DFT results

LAK on r2SCAN geometries run on amorphous indium-gallium oxide (1:2 In:Ga), O atom (bonded to 2 In and 1 Ga; 3.94 Å from the defect) at interstitial H (charge +1; as a hydroxyl; nearest metals Ga at 2.3 Å, In at 2.4 Å, In at 2.6 Å, Ga at 2.7 Å and In at 2.9 Å) (remark: such values missed their lab check; a learned potential made the glass) finished: ¹⁷O quadrupole coupling constant (C_Q) = 5.64 MHz
DFT (r2SCAN) run on amorphous phase of In-Ga-Zn-O with 1:3:2 cation stoichiometry, O atom (bonded to 2 In and 2 Ga; 3.17 Å from the defect) at interstitial H (charge -1; as a hydroxyl; nearest metals Ga at 2.5 Å, Zn at 2.5 Å, Zn at 2.6 Å, Ga at 2.7 Å and In at 2.9 Å) (remark: such values missed their lab check; a learned potential made the glass; metals trap two of the electrons, and in HSE06 such forms are almost never as stable as charge +1; includes a lasting rearrangement of the glass) finished: ¹⁷O quadrupole coupling constant (C_Q) = -3.16 MHz, asymmetry parameter η of the electric field gradient tensor = 0.80
DFT (r2SCAN) run on amorphous indium-gallium oxide (3:1 In:Ga), O atom (bonded to 2 In and 2 Ga; 3.22 Å from the defect) at an O vacancy (charge +2; the missing O was bonded to 2 In and 2 Ga; nearest metals Ga at 2.2 Å, Ga at 2.3 Å, In at 2.3 Å, In at 2.4 Å and Ga at 3.6 Å) (remark: such values missed their lab check; a learned potential made the glass) finished: ¹⁷O quadrupole coupling constant (C_Q) = 3.20 MHz, asymmetry parameter η of the electric field gradient tensor = 0.27
DFT (r2SCAN) run on amorphous gallium-zinc oxide (1:2 Ga:Zn), O atom (bonded to 1 Ga and 3 Zn; 3.13 Å from the defect) at an O vacancy holding one H (charge -1; as H on metal; the missing O was bonded to 1 Ga and 3 Zn; nearest metals Zn at 1.7 Å, Ga at 1.9 Å, Zn at 1.9 Å, Zn at 2.0 Å and Zn at 3.5 Å) (remark: such values missed their lab check; a learned potential made the glass; it may ionize in a larger cell; metals trap two of the electrons, and in HSE06 such forms are almost never as stable as charge +1) finished: ¹⁷O quadrupole coupling constant (C_Q) = -2.61 MHz, asymmetry parameter η of the electric field gradient tensor = 0.54
LAK on r2SCAN geometries run on amorphous Ga-Zn oxide (Ga:Zn = 5:1), O atom (bonded to 2 Ga and 1 Zn; 2.79 Å from the defect) at an O vacancy holding one H (charge -1; as H on metal; the missing O was bonded to 3 Ga; nearest metals Ga at 1.8 Å, Ga at 1.8 Å, Ga at 2.5 Å, Ga at 3.4 Å and Ga at 3.7 Å) (remark: such values missed their lab check; a learned potential made the glass; metals trap two of the electrons) finished: ¹⁷O quadrupole coupling constant (C_Q) = 5.63 MHz
LAK on r2SCAN geometries run on amorphous phase of In-Ga-Zn-O with 3:1:2 cation stoichiometry, O atom (bonded to 2 In and 2 Zn; 3.57 Å from the defect) at an O vacancy with one H 2.8 Å away (charge -1; as H on metal; the missing O was bonded to 2 In, 1 Ga and 1 Zn; the metals nearest to the vacant site are In at 1.5 Å, In at 2.1 Å, Zn at 2.2 Å, Ga at 2.2 Å and Ga at 3.4 Å) (remark: such values missed their lab check; a learned potential made the glass; metals trap two of the electrons, and in HSE06 such forms are almost never as stable as charge +1) finished: ¹⁷O quadrupole coupling constant (C_Q) = -2.90 MHz
DFT (r2SCAN) run on amorphous gallium-zinc oxide (2:1 Ga:Zn), O atom (bonded to 2 Ga and 1 Zn at 1.85 to 2.02 Å), pristine structure from quench run 6 (remark: such values missed their lab check; a learned potential made the glass) finished: ¹⁷O quadrupole coupling constant (C_Q) = 5.31 MHz, asymmetry parameter η of the electric field gradient tensor = 0.69
DFT (r2SCAN) run on amorphous In-Ga-Zn oxide (In:Ga:Zn = 1:4:1), O atom (bonded to 1 In and 2 Ga; 2.82 Å from the defect) at an O vacancy (charge +2; the missing O was bonded to 2 Ga and 1 Zn; nearest metals Ga at 2.0 Å, Ga at 2.3 Å, Ga at 2.6 Å, Zn at 2.7 Å and In at 3.4 Å) (remark: such values missed their lab check; a learned potential made the glass; includes a lasting rearrangement of the glass) finished: ¹⁷O quadrupole coupling constant (C_Q) = 6.09 MHz, asymmetry parameter η of the electric field gradient tensor = 0.47
HSE06 on r2SCAN geometries run on amorphous phase of In-Ga-Zn-O with 1:1:4 cation stoichiometry, O atom (bonded to 1 Ga and 3 Zn at 1.87 to 2.00 Å), pristine structure from quench run 5 (remark: such values missed their lab check; a learned potential made the glass) finished: ¹⁷O quadrupole coupling constant (C_Q) = 2.22 MHz
DFT (r2SCAN) run on amorphous indium-gallium oxide (1:5 In:Ga), O atom (bonded to 1 In and 2 Ga; 2.42 Å from the defect) at an O vacancy holding one H (charge -1; as H on metal; the missing O was bonded to 1 In and 2 Ga; nearest metals Ga at 1.7 Å, In at 1.9 Å, Ga at 2.1 Å, Ga at 3.1 Å and Ga at 3.6 Å) (remark: such values missed their lab check; a learned potential made the glass; metals trap two of the electrons, and in HSE06 such forms are almost never as stable as charge +1) finished: ¹⁷O quadrupole coupling constant (C_Q) = 6.13 MHz, asymmetry parameter η of the electric field gradient tensor = 0.35
DFT (r2SCAN) run on amorphous indium-zinc oxide (2:1 In:Zn), O atom (bonded to 4 In; 2.97 Å from the defect) at interstitial H (charge -1; as H on metal; nearest metals In at 1.8 Å, In at 1.9 Å, Zn at 2.6 Å, In at 3.2 Å and Zn at 3.5 Å) (remark: such values missed their lab check; a learned potential made the glass; usually not the lowest form at this charge) finished: ¹⁷O quadrupole coupling constant (C_Q) = 1.33 MHz, asymmetry parameter η of the electric field gradient tensor = 0.28
DFT (r2SCAN) run on amorphous In-Ga-Zn oxide (In:Ga:Zn = 2:3:1), O atom (bonded to 2 Ga; to 2 In and 2 Ga without the defect; 2.70 Å from the defect) at an O vacancy with one H 2.9 Å away (charge -1; as H on metal; the missing O was bonded to 2 In and 2 Ga; the metals nearest to the vacant site are Zn at 0.9 Å, In at 2.2 Å, In at 2.4 Å, Ga at 2.6 Å and Zn at 3.4 Å) (remark: such values missed their lab check; a learned potential made the glass; metals trap two of the electrons, and in HSE06 such forms are almost never as stable as charge +1) finished: ¹⁷O quadrupole coupling constant (C_Q) = -4.17 MHz, asymmetry parameter η of the electric field gradient tensor = 0.77
HSE06 on r2SCAN geometries run on amorphous gallium-zinc oxide (1:5 Ga:Zn), O atom (bonded to 4 Zn; 3.59 Å from the defect) (the higher in coupling of 2 such) at interstitial H (charge -1; as a hydroxyl; nearest metals Zn at 2.3 Å, Zn at 2.5 Å, Zn at 2.8 Å, Zn at 3.0 Å and Zn at 3.4 Å) (remark: such values missed their lab check; a learned potential made the glass; metals trap two of the electrons, and in HSE06 such forms are almost never as stable as charge +1; includes a lasting rearrangement of the glass) finished: ¹⁷O quadrupole coupling constant (C_Q) = 2.57 MHz
HSE06 on r2SCAN geometries run on amorphous phase of In-Ga-Zn-O with 2:1:3 cation stoichiometry, O atom (bonded to 2 In, 1 Ga and 1 Zn; 3.05 Å from the defect) at an O vacancy (charge +2; the missing O was bonded to 2 In and 2 Zn; nearest metals In at 2.3 Å, In at 2.6 Å, Zn at 2.7 Å, Zn at 3.0 Å and Zn at 3.1 Å) (remark: such values missed their lab check; a learned potential made the glass) finished: ¹⁷O quadrupole coupling constant (C_Q) = -3.05 MHz
LAK on r2SCAN geometries run on amorphous phase of In-Ga-Zn-O with 4:1:1 cation stoichiometry, O atom (bonded to 4 In; 3.15 Å from the defect) at interstitial H (charge -1; as a hydroxyl; nearest metals Zn at 2.3 Å, In at 2.6 Å, In at 2.6 Å, Zn at 2.9 Å and In at 3.0 Å) (remark: such values missed their lab check; a learned potential made the glass; it may ionize in a larger cell; metals trap two of the electrons, and in HSE06 such forms are almost never as stable as charge +1) finished: ¹⁷O quadrupole coupling constant (C_Q) = -2.28 MHz
LAK on r2SCAN geometries run on amorphous phase of In-Ga-Zn-O with 1:1:2 cation stoichiometry, O atom (bonded to 1 Ga and 2 Zn; 3.06 Å from the defect) at an O vacancy holding one H (charge +1; as H on metal; the missing O was bonded to 1 Ga and 3 Zn; nearest metals Zn at 1.8 Å, Zn at 1.8 Å, Zn at 2.2 Å, Ga at 2.7 Å and Zn at 3.3 Å) (remark: such values missed their lab check; a learned potential made the glass) finished: ¹⁷O quadrupole coupling constant (C_Q) = 4.21 MHz